Computed values

Au5Ag (space group No. 123), neutral carbon interstitial (C_{i}), supercell of 24 atoms | HSE03 | D(E) averaged from about 0.4 eV below to about 0.4 eV above E_F 0.267 states/eV per atom
NbW3S3Se5 (space group No. 6), neutral vacant selenium site (Va_{Se}) (site 4 of 5), supercell of 24 atoms | HISS (remark: doubtful: the average over energy may be far from the value at the Fermi level itself, and can even change the other way) | D(E) averaged from about 0.4 eV below to about 0.4 eV above E_F 0.099 states/eV per atom
CsAgS3 (space group No. 15) | HSE06 | calculated minimum direct band gap 2.590 eV
Sc3Fe8Ga (space group No. 160), platinum dopant on an iron site (Pt_{Fe}) (site 2 of 4), 4.17% Pt substitution | r2SCAN | D(E) averaged from about 0.4 eV below to about 0.4 eV above E_F 0.660 states/eV per atom | electron spin polarization in an energy window around E_F -25.33 % | M_tot per cell 42.6 μ_B | largest local magnetic moment (spin contribution) 2.317 μ_B
anti-PbCl2-type Cs2S, neutral vacant cesium site (Va_{Cs}) (4-fold site), 48-atom cell, Cs-rich growth conditions | PET-OMAD-S (machine-learned potential) | defect formation energy 1.53 eV
CoAg3Zn4(1 1 0) slab (space group No. 123), slab thickness = 6.0 Å | HSE06 | electron spin polarization in an energy window around E_F -6.71 % | largest local magnetic moment (spin contribution) 1.896 μ_B
Sr2OsH6 (space group No. 225) | SOGGA | calculated width of the largest electronic gap close to E_F 2.322 eV | calculated HOMO-LUMO gap 2.322 eV
AuCu2Zn (space group No. 47) | PBEsol | bulk modulus B_0 154 GPa
In2AlN3(11-20) slab (space group No. 164), slab thickness = 9.4 Å | HSE06 | ionization potential 4.90 eV
Mg3LaY2Zn6In3 (space group C2) | vdW-DF-cx | D(E) averaged from about 0.4 eV below to about 0.4 eV above E_F 0.500 states/eV per atom
Ag2GeS2Te(0 1 0) slab (space group No. 44), slab thickness = 17.8 Å | HSE06 | calculated energy gap 1.08 eV
Nb5CuO6 (space group No. 8), pair in the close arrangement | r2SCAN | D(E) averaged from about 0.4 eV below to about 0.4 eV above E_F 0.299 states/eV per atom
La4Cu2O(1 0 0) slab (space group No. 139), slab thickness = 9.8 Å | PBEsol | D(E) averaged from about 0.2 eV below to about 0.2 eV above E_F 1.091 states/eV per atom
BaCu2O2 (space group No. 141), yttrium dopant on a barium site (Y_{Ba}), 1-in-6 replacement | r2SCAN+rVV10 | substitution energy E_sub -0.05 eV
Ti2MnRh2CuGa2 (space group P-4m2) | r2SCAN+rVV10 | D(E) averaged from about 0.4 eV below to about 0.4 eV above E_F 0.358 states/eV per atom
Nb3MoRu (space group No. 15) | HSEsol | D(E) averaged from about 0.4 eV below to about 0.4 eV above E_F 0.337 states/eV per atom
Cu4Al2InBS8 (space group No. 5) | PBEsol | hole effective mass (harmonic mean over directions) 0.750 m₀ | 50th-percentile optical transition energy 5.359 eV | ΔE_mix vs. I-4 Cu2AlBS4 and I-4 Cu2AlInS4 39.05 meV/atom
LaInO(1 0 0) slab (space group No. 129), slab thickness = 4.0 Å | HISS+SOC (remark: doubtful: it includes the strain energy of another functional's geometry) | surface energy σ 0.77 J m-2
Cd5Sn3Se8 (space group No. 166), neutral tin on the cadmium site (Sn_{Cd}) (site 2 of 3), vs. pure elements, 32 atoms/cell | PBEsol | defect formation energy 0.15 eV
CoI3 (space group No. 12), isolated sheet, thickness 1 layer | HSE06 | calculated energy gap 1.90 eV
Rh5AgIn4(1 0 1) slab (space group No. 123), slab thickness = 12.5 Å | PBEsol | surface energy σ 2.03 J m-2
Y4PdCu2Zn(11-20) slab (space group No. 166), slab thickness = 12.2 Å | SOGGA | D(E) averaged from about 0.2 eV below to about 0.2 eV above E_F 0.801 states/eV per atom
InGaPSb (space group No. 24), neutral gallium on the antimony site (Ga_{Sb}), supercell of 32 atoms | r2SCAN | average outward relaxation of the first-neighbor shell around the defect -0.121 Å | largest displacement magnitude among host-lattice atoms 0.144 Å
LaRhNiSnAs (space group P4/nmm) | r2SCAN+rVV10 (remark: doubtful: it includes the strain energy of another functional's geometry) | formation energy per atom -0.90 eV atom⁻¹